amorphous In-Zn oxide (In:Zn = 1:3), In atom (with a share of the trapped electrons; neighbours O at 2.12, 2.15 and 2.16 Å; nearest metal Zn at 3.12 Å; 3.01 Å from the defect) at interstitial H (charge -1; as a hydroxyl; nearest metals Zn at 2.6 Å, In at 2.7 Å, In at 2.8 Å, Zn at 2.9 Å and Zn at 2.9 Å) by HSE06 on r²SCAN geometries (remark: such values missed their lab check, which had only other elements; a learned potential made the glass; it may ionize in a larger cell; metals trap two of the electrons, and in HSE06 such forms are almost never as stable as charge +1) => quadrupole coupling constant C_Q of ¹¹⁵In 235 MHz, electric field gradient asymmetry parameter 0.66
SiO2 (amorphous, 4.1 surface OH per nm²), Si atom (in C2H8NOSi; bonded to H, O and N, and to O of the surface) of the adsorbed product of the step O-SiH(NMe2)2* + H2O → O-SiH(NMe2)(OH)* + HNMe2 (earlier: SiH(NMe2)3 binds at O-H and loses NMe2 as HNMe2), coverage 0.69 per nm² by PBEsol ΔSCF on r²SCAN+rVV10 geometries (remark: its lab check passed, but had no case like this; one small patch, and a learned potential made the glass; the surface is metastable, as it has a lower form; the product may have lower forms) => Si 2p3/2 XPS binding energy referred to the vacuum level of the surface before adsorption and calibrated to a single measured peak 107.36 eV, ΔE_B(Si 2p3/2) relative to the substrate line -1.23 eV
indium zinc oxide (amorphous, 1 In per 1 Zn), O atom (bonded to 2 In and 2 Zn; 3.00 Å from the defect) at interstitial H (charge -1; as H on metal; nearest metals Zn at 1.7 Å, In at 1.9 Å, Zn at 2.5 Å, Zn at 3.2 Å and In at 3.3 Å) by HSE06 on r²SCAN geometries (remark: such values missed their lab check; a learned potential made the glass; usually not the lowest form at this charge) => ¹⁷O quadrupolar coupling constant C_Q 2.91 MHz
m-HfO2 (221) twin boundary by hybrid DFT (HSE06) (remark: not checked against measurements) => grain boundary formation energy 1.698 J m-2
rutile TiO2 with 2 Ti replaced by Ga and 1 oxygen vacancy in a supercell of 8 formula units, lowest arrangement found, (101) film clamped to the lattice of SnO2, space group P1, the ideal rutile cell's axes by DFT (LDA) (remark: the same calculation in PBEsol on the r2SCAN+rVV10 structure missed its lab check; for one orientation of the dopants) => optical dielectric constant ε_opt (E ∥ a) 5.63, b-axis optical permittivity 5.80, optical dielectric constant along the c axis 6.78
Cu at the (11-24)[1-100] symmetric tilt grain boundary in hcp Ru, substituting for Ru, 1.55 solute atoms per nm² by LAK + Landauer transport (remark: the same calculation in r2SCAN missed its lab check on pure metals' clean boundaries; may not be converged) => RA_doped − RA_clean -0.054 fΩ m², areal resistance 0.694 fΩ m², average electron reflection coefficient 55.1 %, Landauer conductance per unit area 0.7934 ×10¹⁵ S/m²
clean (100) surface of TiN, reaction MoF6 → MoF6* (between the inhibitors) at a full inhibitor layer of butylphosphonic acid (bound by BuPO3H2 → PC4H10O3* + ½ H2; 5.6 per nm²), less one molecule per cell,, 1.78 nm² cell, gas at 10 Pa by transition-state theory on r²SCAN+rVV10 (remark: not checked against measurements; from a constrained structure, not a true saddle; the adsorbed precursor is ionized, so this holds only at about one per cell; the top may be a constrained point on the way into the layer; with estimated vibrations) => common logarithm of the net per-site reaction rate in s⁻¹ at 250 °C, competition from other reactions ignored 4.2, common logarithm of the net per-site reaction rate in s⁻¹ at 400 °C, competition from other reactions ignored 4.1, common logarithm of the net per-site reaction rate in s⁻¹ at 550 °C, competition from other reactions ignored 4.1
one Mn atom on substrate-free monolayer 1H-TaS2 with one vacant Ta site, where it lands by rev-vdW-DF2 => q_Bader(Mn) 0.84 e, Hirshfeld spin moment of Mn 0.00 μ_B, M_tot 0 μ_B, shortest Mn-S distance 2.35 Å, shortest Mn-Ta distance 3.25 Å
Ir-for-Nb substitution in amorphous NbN, mean over sites by RPBE on r²SCAN geometries (remark: not checked against measurements; a learned potential made the glass; some hops differ from the host atom's; some hops end in hardly any well; some hops don't start from their lowest state; sites were chosen for an easy hop of the host's atom) => ΔQ relative to Nb self-diffusion (ΔE_m − E_b, vacancy mechanism, E_b > 0 for attraction) -0.08 eV
c-Si, complex formed by Zn at a substitutional site and a Fe interstitial defect, net spin 4 μB at charge 0 and 3 μB at charge -1 by HISS (remark: from an extrapolated curve; such barriers missed their lab check, and real ones can be far lower) => classical electron capture barrier at charge 0 from the configuration coordinate diagram 0.35 eV
HF* → F* + H* on F-precovered Mo(110) (10.7 F atoms/nm²), 1.12 nm² cell by rev-vdW-DF2 (remark: this method missed its lab check on clean surfaces' barriers; an adsorbed state may be short-lived; the layer has a lower arrangement that the search missed; the layer rearranges into a higher form than its reference, and a lower one may exist) => activation energy from the adsorbed reactant 0.46 eV
loss of H⁺ and H2O from [Co(C4H5O6)(H2O)4]⁺ to give [Co(C4H4O6)(H2O)3] in water, ligand, in any protonation state: L-tartrate by ωB97M-V/C-PCM//B3LYP-D4 with no outer waters and a literature proton hydration energy (remark: the same calculation in ωB97M-V/SMD missed its lab check) => −log K_a at 25 °C -3.0
aqueous Ga–N hydrolysis (cluster: Ga(OH)2(H2O)-NHGa(OH)2(H2O), model for: GaN, reagent: H2O, assisting species: NH3), 3 further explicit waters, etchant at 1 mol/L, hydrolysis by r²SCAN-D4/SMD//B3LYP-D4 (remark: this method missed its lab check; includes the metal's uptake of water; the metal may hold too few waters; forms with a further bridge, which can be much lower, were left out) => Gibbs free energy of the reactant complex relative to the separated reactants at 25 °C -34.7 kJ/mol, ΔG‡ (Ga–N cleavage, 25 °C, vs. separated reactants) 24.1 kJ/mol, Gibbs free energy of the product complex relative to the separated reactants at 25 °C -44.2 kJ/mol
Au(111)/w-GaN(0001)/Au(111) capacitor in short circuit, 8 cation planes thick, fcc Au strained to fit the film, abrupt single-domain model, at the interface that the polarization points away from by r²SCAN+rVV10 (remark: not checked against measurements) => film–electrode spacing, measured from the outermost cations to the first electrode plane 2.78 Å, buckling Δz of the first electrode plane 0.37 Å, Bader charge per unit area of the electrode half nearer the interface 2.01 e/nm², mean Bader charge q_Bader of the film's outermost N -1.41 e, height of the film's outermost N atom relative to its last cation plane 0.61 Å
clean W(110), reaction MoCl5 → MoCl4* + Cl* at a full inhibitor layer of butylphosphonic acid (bound by BuPO3H2 → PC4H10O3* + ½ H2; 5.4 per nm²), 1.48 nm² cell, gas at 10 Pa by transition-state theory on optB88-vdW//r²SCAN+rVV10 (remark: not checked against measurements; a product has no bond to the surface, and might desorb; an unconfirmed saddle; each molecule is taken to wait as the bound ion; other bonds change too; with estimated vibrations) => lg(k_rev/s⁻¹), T = 400 °C 8.1
interstitial H near the interface of Hf0.5Zr0.5O2/SiO2 on Si(001), 2.8 Å into the amorphous SiO2 from interface 3, the second interface of SiO2 with Hf0.5Zr0.5O2, bonded to 1 O at charge +1, bonded to 1 Si at charge -1 by hybrid DFT (HSE06) (remark: one site in one model) => net spin moment of the cell at charge +1 0.00 μ_B, H–O bond length, the shortest bond of the H atom, in charge state +1 0.975 Å, IAO atomic charge of H for the defect in charge state +1 0.40 e